DFT results

Task: estimate the RPBE on rescaled r2SCAN geometries result for cleavage through a sheet of Co on Ru sites in the (0001) plane of Ru (P63/mmc) (5.26 Co per nm² or 1 per 3 primitive cells of the plane, neutral cell, cut between atomic planes 2.13 Å apart) (remark: not checked against measurements; may be of another magnetic state).
Answer: change in the rigid work of separation per Co atom (from the pure crystal's) -0.32 eV, peak traction (in rigid separation, estimated at r2SCAN's peak opening) 33.3 GPa and relative change in the peak traction (from the pure crystal's, estimated at r2SCAN's peak opening) -4.7 %